Simulation summary

At the scalar-relativistic r²SCAN level, an isolated pair of neutral Na and Sr atoms (lowest electronic state found, spin-unrestricted) shows a ⟨S²⟩(R = 0.5 Å) of 0.75, a ⟨S²⟩(R = 0.6 Å) of 0.76, a ⟨S²⟩(R = 0.7 Å) of 3.75, a ⟨S²⟩(R = 0.8 Å) of 3.75, a ⟨S²⟩(R = 0.9 Å) of 0.83 and a ⟨S²⟩(R = 1 Å) of 0.83.